DFT results

With linear response in PBEsol, we obtain for Lu2PdPt (Fm-3m) an electron-phonon coupling λ of 0.32.